Computed values

aqueous-phase Si–Br bond cleavage by H2O in a Si(SiH₃)₃–Br cluster representing silicon after halogen etching, 1 extra explicit H2O, pure water, associative mechanism
functional: ωB97M-V/C-PCM//B3LYP-D4
remark: this method missed its lab check
complexation free energy at 25 °C (reactant complex minus separated reactants): 20.8 kJ mol⁻¹
activation free energy from the separated reactants to the first transition state (Si–O bond formation) at 25 °C: 22.6 kJ mol⁻¹
ΔG(separated reactants → intermediate adduct) at 25 °C: 17.3 kJ mol⁻¹
ΔG_PC relative to isolated reactants (T = 25 °C): 21.7 kJ mol⁻¹

AlSb [F-43m], interstitial Fe, charge +1, 3 unpaired electrons, no free-carrier scattering, 1e20 defects/cm³, 300 K, relaxation-time approximation
functional: r2SCAN + T-matrix and Boltzmann transport
remark: this method missed its lab check on dopants that give free carriers; the defect's scattering is probably a little low; leaves out scattering by the defect's spin or reorientation
upper cutoff frequency for 50% of the cumulative phonon thermal conductivity: 1.3 THz
phonon MFP Λ at κ_cum/κ_L = 50%: 230 nm

Si(100)-(2×1), with one F on each dimer atom, etch step (*Si)2SiF2 + Cl2(g) → (*Si)SiClF2 + *SiCl (Cl2 breaking the Si-Si back bond; once the site has reacted with 1 F2), 1.18 nm² cell
functional: HSE06-D3(BJ)//r2SCAN+rVV10
remark: r2SCAN+rVV10 missed its lab check on barriers; a lower path may exist; for an etchant aimed at that atom, though a free one may go elsewhere
reaction barrier measured from the adsorbed initial state: 0.87 eV
transition-state energy minus the sum of the isolated reactant energies: 0.65 eV
overall E_a (max. rise from any state to a later state): 0.87 eV

HfH(cyclo[CCHCHCHCH])CpCl adsorbed on Hf/N-terminated HfN(100)
functional: rev-vdW-DF2
sum of net atomic Bader charges over the adsorbate: -1.26 e
adsorption-induced work function shift Δφ for a surface area of 1.54 nm² per adsorbate: 0.42 eV
wavenumber of the stiffest harmonic adsorbate mode: 3155 cm⁻¹

bimolecular oxidative-addition reaction between CuCl(g) and GeH₄(g) producing CuH(GeH₃)Cl(g)
functional: ωB97X-D3(BJ)
remark: a species has a lower, rearranged form; a species is a high-lying triplet, not what would really form
r_Ge–H (broken bond, product geometry): 3.93 Å
Mayer bond order of the broken Ge-H bond in the product: 0.02
Cu–Ge internuclear separation for the product's new bond: 2.53 Å
Mayer's bond order for the new copper-germanium bond in the reaction product: 0.48
Cu–H internuclear separation for the product's new bond: 1.52 Å
Mayer's bond order for the new copper-hydrogen bond in the reaction product: 0.77

substitutional potassium on an molybdenum site in a-Mo₂C, mean value over the sites sampled
functional: DFT (r2SCAN)
remark: a learned potential made the glass
Bader charge of K: 0.48 e
atomic volume of K from Bader analysis: 12.8 Å^3
local moment on the K atom: 0 μB
NN distance around K: 2.52 Å

fluorinated bixbyite Y₂O₃(111) surface (3.1 bridging F/nm²), surface O atom (bonded to H and 3 Y; 0.5 Å below the adsorbate-free surface's top heavy atom) beside reacted acetic acid (split into C2H3O2 (on Y) and H (on O)), surface coverage 0.52 nm⁻²
functional: r2SCAN+rVV10
remark: other products may be lower
d(O–H): 0.96 Å
O-Y bond length (min): 2.34 Å
length of the longest oxygen–yttrium bond: 2.46 Å

SiO2 on Si0.75Ge0.25(110) strained to Si, added P atom (bonded to 2 O at 1.61 to 1.62 Å and 1 Si at 2.34 Å; 1.5 Å into the amorphous SiO2 from the interface) at a Si dangling bond (backed by two O and one Si) with P in place of the Si (charge 0; 1.5 Å into the amorphous SiO2 from the interface) in a stack
functional: hybrid DFT (HSE06)
remark: one small model of the interface
IAO atomic charge of phosphorus in the electronic ground state: 0.93 e

the reaction CH3CH2I* → CH2CH2I* + H* on Rh(111) precovered with 1.9 acac per nm², 1.57 nm² cell, acac: acetylacetonate
functional: r2SCAN+rVV10//rev-vdW-DF2
remark: the same calculation in rev-vdW-DF2 missed its lab check on clean surfaces' barriers; the slab's lower magnetic state isn't used
activation barrier relative to the adsorbed reactant: 0.89 eV

interstitial H in amorphous Sn-Zn oxide (Sn:Zn = 2:1), mean over sites
functional: hybrid DFT (HSE06)
remark: a learned potential made the glass; not checked against measurements; leaves out levels buried in the valence band, so may be too shallow; some of its traps are shallow in r2SCAN, and may ionise in a larger cell
occupied single-particle defect level vs. conduction band minimum, q = -1, hydroxyl adjacent to two trapped electrons: -0.94 eV

SiO₂(101) (α-cristobalite, 4.9 single silanols/nm²), band of the Si-O stretch of O bonded to Hf and Si (one mode per cell) at the reacting site before the step O-Hf(C5H5)(OH)2* + H2O → O-Hf(OH)3* + CpH (earlier: HfCp(NMe2)3 binds at O-H and loses NMe2 as HNMe2, then H2O replaces the grafted group's NMe2 with OH, releasing HNMe2 (twice)), 1.6 nm² per periodic cell
functional: DFT (PBEsol)
remark: not checked against measurements
out-of-plane IR intensity per cell: 310 km/mol

aqueous-phase [Ru(C₄H₃O₆)(OH)(H₂O)₂], octahedral, triplet, ligand bound by 1 alcohol O and 2 carboxyl O, protonated at alcohol O; ligand, in any protonation state: L-tartrate
functional: ωB97M-V/SMD//B3LYP-D4 with no outer waters
highest occupied molecular orbital (HOMO) energy: -9.806 eV
energy of the lowest unoccupied molecular orbital (which may be diffuse): -1.705 eV
implicit solvation energy: -222.4 kJ mol⁻¹
μ: 16.97 D

zinc-blende GaAs [F-43m], Ga on As's site next to Mg on Ga's site, charge +3, atom: As with 4 Ga at 2.49 to 2.53 Å and 1 Mg at 2.74 Å, 2.7 Å from the defect
functional: r2SCAN ΔSCF
remark: such values missed their lab check; one k-point can split like atoms by about 0.3 eV
As 3d BE shift vs. pristine crystal: 0.78 eV
initial-state As 3d binding-energy shift with respect to the pristine crystal: 0.89 eV
final-state term of the As 3d CLS (referenced to the defect-free bulk): -0.11 eV

solid Lu(C9H15O2)3(bipy) (C9H15O2 has SMILES CC(C)C(=O)C=C([O-])C(C)C), hypothetical P1̄ molecular crystal with 4 formula units in the primitive cell, packing taken from the Er analog
functional: rev-vdW-DF2
D_calc: 1.430 g cm⁻³

amorphous In-Zn mixed oxide with a molar In-to-Zn ratio of 2:1, O atom (bonded to 4 In; 3.50 Å from the defect) at interstitial H (charge -1; as a hydroxyl; nearest metals In at 2.4 Å, In at 2.5 Å, In at 2.6 Å, Zn at 2.6 Å and In at 2.9 Å)
functional: DFT (r2SCAN)
remark: not checked against measurements; a learned potential made the glass; the structure isn't a minimum in HSE06; it may ionize in a larger cell; metals trap two of the electrons, and in HSE06 such forms are almost never as stable as charge +1; includes a lasting rearrangement of the glass; without the cell's charged background, about 0.2 eV higher per unit of positive charge; with the core hole its sign may differ
ΔE_B(O 1s, initial state) with respect to the pristine-film O average: 0.17 eV
O 1s BE shift (initial state only, same atom, defective minus pristine): 0.15 eV

Ge dangling bond (O_3≡Ge•) near the nitrided GeO₂/Ge(001) interface, 5.1 Å into the amorphous GeO2 from interface 1, total charge 0, reaction: Ge• + H2O → Ge-OH + H
functional: r2SCAN+rVV10
remark: one path at one site in one model; the released atom ends up bonded, not free; not checked against measurements
initial-state energy, E_IS, with the lone neutral dangling bond and H₂O in the gas phase as the energy zero: -0.60 eV
relative energy of the transition state (zero: separated neutral dangling bond and H₂O gas molecule): 1.01 eV
final-state energy on the reaction path, measured from the unreacted neutral dangling bond and isolated H₂O: -0.48 eV

splitting of CCHCC* into CCHC* + C* on Si-terminated HfSi(210) (b < c < a axis setting)
functional: r2SCAN+rVV10//rev-vdW-DF2
remark: the same calculation in rev-vdW-DF2 missed its lab check
activation barrier relative to the adsorbed reactant: 1.33 eV

amorphous Ga-Zn mixed oxide with a molar Ga-to-Zn ratio of 1:2, Ga atom (neighbours O at 1.86, 1.89, 2.07 and 2.10 Å; H at 1.67 Å; nearest metal Zn at 2.83 Å; 1.67 Å from the defect) at an O vacancy holding one H (charge +1; as H on metal; the missing O was bonded to 1 Ga and 3 Zn; nearest metals Ga at 1.9 Å, Zn at 2.0 Å, Zn at 2.5 Å, Zn at 2.6 Å and Zn at 3.5 Å)
functional: DFT (r2SCAN)
remark: not checked against measurements; a learned potential made the glass; without the cell's charged background, about 0.2 eV higher per unit of positive charge; with the core hole its sign may differ
ΔE_B(Ga 1s, initial state) with respect to the pristine-film Ga average: 0.51 eV
Ga 1s BE shift (initial state only, same atom, defective minus pristine): 0.07 eV

amorphous InGaZnO_x (In/Ga/Zn molar ratio 2/1/2), interstitial H (charge +1)
functional: DFT (r2SCAN)
remark: not checked against measurements; a learned potential made the glass; with the core hole its sign may differ; some sites aren't minima in HSE06; some sites include a lasting rearrangement of the glass
1σ of ΔE_B(O 1s, initial state) over 28 sites, each averaged over O within 4 Å of the defect except hydroxyl O, referenced to those atoms without the defect: 0.09 eV

thermal ALD of TiSi2 on Si-terminated C49-TiSi2(021) (axes a < c < b) from Ti(N(CH3)2)3Cp, then SiH2I2, doses: 10 Pa for 2 s then 100 Pa for 10 s, with 5 s purges
functional: a mean-field microkinetic model on RPBE//rev-vdW-DF2 (worse than guessing on published processes)
remark: this model missed its lab check; the model has no sink for the precursor's carbon, so any that stays limits growth; some by-products' volatility is assumed; no growth of TiSi2; that may be false, as this functional puts deposition too far uphill
net Si loading per cycle at T = 100 °C: 0.00 atoms/nm²
net Ti loading per cycle at T = 100 °C: 0.00 atoms/nm²
net Si loading per cycle at T = 200 °C: 0.00 atoms/nm²
net Ti loading per cycle at T = 200 °C: 0.00 atoms/nm²
net Si loading per cycle at T = 300 °C: 0.00 atoms/nm²
net Ti loading per cycle at T = 300 °C: 0.00 atoms/nm²

N on O's site in amorphous In-Ga-Zn oxide (In:Ga:Zn = 2:3:1), at an O site originally bonded to Ga at 1.98 Å, In at 2.14 Å, In at 2.20 Å, In at 2.28 Å, Fermi level at the conduction band minimum, against ½N2 and ½O2
functional: DFT (r2SCAN)
remark: a learned potential made the glass; not checked against measurements, and a related check on crystals missed; one site in one model
defect formation energy, q = +1: 4.61 eV

amorphous In-Ga oxide (In:Ga = 1:1), O atom (neighbours Ga at 1.82 Å (which has 5 O), In at 2.19 Å (5 O), In at 2.23 Å (6 O), In at 2.58 Å (7 O); 2.36 Å from the defect) at an O vacancy with one H 2.4 Å away (charge -1; as H on metal; the missing O was bonded to 1 In and 2 Ga; the metals nearest to the vacant site are Ga at 1.3 Å, In at 1.9 Å, Ga at 2.2 Å, Ga at 3.6 Å and In at 3.6 Å)
functional: r2SCAN ΔSCF
remark: not checked against measurements; a learned potential made the glass; metals trap two of the electrons, and in HSE06 such forms are almost never as stable as charge +1; without the cell's charged background, about 0.2 eV higher per unit of positive charge
core-electron binding energy shift ΔCEBE of O 1s from the O mean in the defect-free film: -0.74 eV

initially clean TiO₂-ended tetragonal SrTiO₃(001) slab in which 5.0 O nm⁻² have each been replaced by 2 Cl, 1.21 nm² slab cell
functional: r2SCAN+rVV10
remark: a rebuilt layer, which a real surface needn't reach; from a provisional projection
mean ICOHP of Cl–Ti pairs for added Cl bonded to 2 Sr and 1 Ti: -2.88 eV
mean chlorine–titanium bond order ICOBI for newly added chlorine bonded to 2 strontium and 1 titanium: 0.49
mean Sr–Cl ICOHP for added Cl bonded to 2 Sr and 1 Ti: -0.85 eV
mean Sr–Cl bond order ICOBI for added Cl bonded to 2 Sr and 1 Ti: 0.11

rutile TiO₂ with 1 Ti replaced by Pb and 2 O by F in a supercell of 16 formula units, most stable configuration found, fully relaxed cell, C2 symmetry, parent rutile axes a ≤ b, monodomain response at 0 K and fixed strain
functional: DFT (PBEsol)
remark: the same calculation in r2SCAN+rVV10 missed its lab check; the rutile cell can't hold a distortion that may lower it; a very soft mode makes the permittivity uncertain along one axis; the cell is polar, so this may be a frozen ferroelectric's response; the gap is narrow, which makes responses unsure; undoped rutile TiO2 comes out much too soft
mean static dielectric constant ε_0: 229
a-axis static dielectric constant: 169
total (electronic + ionic) dielectric constant along b: 169
static dielectric constant along c: 351

aqueous oxidation of the Si-C bond in SiF₃-CH₂SiH₃, a cluster model of SiC or SiCO, by the HO₂⁻ anion, multistep oxidation in 1 M etchant with 3 extra explicit solvent waters
functional: PBE0-D3(BJ)/SMD//B3LYP-D4
remark: this method missed its lab check
complexation free energy at 25 °C (reactant complex minus separated reactants): 30.3 kJ mol⁻¹
G(first intermediate, adduct) − G(separated reactants) at 25 °C: -28.7 kJ mol⁻¹
ΔG of TS2 vs. separated reactants (Si–O formation, 25 °C): 1.9 kJ mol⁻¹
Gibbs energy ΔG of the 2nd intermediate (addition complex) relative to the infinitely separated reactants at 25 °C: 2.1 kJ mol⁻¹
Gibbs energy of the third transition state relative to the separated reactants (C-O forms, Si-C breaks, O-O breaks and H transfer, 25 °C): 78.2 kJ/mol
ΔG_PC relative to isolated reactants (T = 25 °C): -352.3 kJ mol⁻¹

substitutional sodium on an tantalum site in a-Ta₃₉Al₁₄N₄₇, mean value over the sites sampled
functional: RPBE on r2SCAN geometries
remark: not checked against measurements; a learned potential made the glass
substitutional formation energy referenced to bulk Na and bulk Ta: 1.35 eV

interstitial carbon near the interface between nitrided SiO₂ and 4H-SiC(112̄0), 0.9 Å into the 4H-SiC from interface 2, bonded to 1 O at charge +2, bonded to 1 N + 3 Si at charge -2
functional: hybrid DFT (HSE06)
remark: one site in one model; this method missed its lab check
isotropic C1̄3 hyperfine coupling of the atom with the largest spin density, charge state -1: 132.6 MHz

gallium nitride (GaN), Sn_Ga-Li_Ga pair, charge 0, spin 1/2, about C1 symmetry, nucleus: Ga with 4 N at 1.92 to 1.95 Å, 1.95 Å from the atom with the most spin
functional: PBEsol on HSE06 geometries
e²qQ/h for ⁶⁹Ga: 9.49 MHz
N↑ − N↓ in the atom's Voronoi cell: 0.000 electrons

initially bare InP(110), after adsorbing 0.7 O per nm², 1.47 nm² cell
functional: HSE06//r2SCAN+rVV10
remark: r2SCAN+rVV10 missed its lab check on level shifts; this coverage is unstable against its neighbours, or a lower structure was missed
vacuum potential energy step change from the unmodified surface, relative to the deep-slab potential: 0.27 eV

polar o-Hf₀.₅Zr₀.₅O₂ with 6.25% of the cations replaced by Ba and 3.12% of the O sites left vacant as compensation, (111) layer under equibiaxial strain of 0%, one Hf₁₅Zr₁₅Ba₂O₆₂ special quasi-random cell, domain-wall-free switching through Pbcm with oxygen displaced across the cation layers
functional: r2SCAN+rVV10
mean displacement of the anion sublattice relative to the cation sublattice: 0.646 Å
effective charge per anion over the polarisation reversal path: -2.04 e

aluminum arsenide (AlAs), O_As-C_As pair, charge 0, Cs symmetry, local vibrational mode: the 3rd highest of 12 found about its light atoms, mainly a stretch of Al-C
functional: PBEsol at r2SCAN's lattice
remark: further local modes may be missing
harmonic wavenumber for a supercell of 64 lattice sites with single-k-point sampling: 580 cm⁻¹

4H-SiC [P63mc], B on C's site next to Ga on Si's site, 4H polytype, charge -1, spin 1/2, on the hexagonal site of Si and the quasi-cubic site of C, about Cs symmetry, nucleus: B with 3 Si at 1.91 Å and 1 Ga at 2.12 Å, part of the defect and with the most spin
functional: r2SCAN on HSE06 geometries
¹¹B quadrupolar coupling constant C_Q: 2.43 MHz
N↑ − N↓ in the atom's Voronoi cell: 0.413 electrons